Pd₄H₃ (space group R3̄m) was studied in r2SCAN, where its average volume per atom equals 9.7 Å^3/atom.
Mg₉Se₈I₂ (space group P3̄m1) was studied in r2SCAN+rVV10, where its calculated difference between the minimum direct gap and the fundamental band gap of the freestanding monolayer equals 0.05 eV, its depth of the highest occupied state below the vacuum level in an isolated layer equals 6.10 eV, its vacuum level difference across the freestanding monolayer equals 0.00 eV, its calculated band gap shift of the free-standing single layer relative to the bulk equals 0.04 eV and its net sheet magnetisation of a free-standing layer equals 0 μB per nm².
Within PBEsol, Nb₂In₇C (space group P3̄m1) is found to have a density of 7.83 g/cm3 and a DOS at the Fermi level of 0.45 per eV per atom.
Within at 0 K, r2SCAN, w-boron nitride (space group P6₃mc) is found to have a largest clamped electro-optic coefficient of 0.39 pm/V, a maximum clamped electro-optic figure of merit n³r of 3.8 pm/V and a maximum clamped electro-optic figure of merit n³r/ε (ε along the field) of 0.53 pm/V.
Within r2SCAN, Mg₃PdAl₅ (space group P6̄2m) is found to have a magnetic moment per atom of 0.00 μB per atom.
Within r2SCAN, NbTcTe (space group F-43m) is found to have a magnetic moment per atom of 0.00 μB per atom.
Within r2SCAN, double perovskite Ba₂ScNbO₆ is found to have a smallest direct gap of the r2SCAN band structure underlying the model of 3.24 eV.
KNa₂Ni₂N₂ (space group P4/mbm) was studied in r2SCAN+rVV10, from the optical spectrum, where its intraband plasma frequency equals 4.53 eV.